Simulation summary

We ran r²SCAN+U on NiO8V3Zn2 in #5 and found that its r.m.s. amplitude of vibration of zinc parallel to the a axis at 298 K is 0.074 Å, its u_rms(Zn) along b at 298 K is 0.074 Å, its 298 K rms displacement ⟨u_c²⟩^(1/2) of zinc atoms is 0.073 Å, its r.m.s. amplitude of vibration of nickel parallel to the a axis at 298 K is 0.070 Å, its u_rms(Ni) along b at 298 K is 0.070 Å and its 298 K rms displacement ⟨u_c²⟩^(1/2) of nickel atoms is 0.065 Å.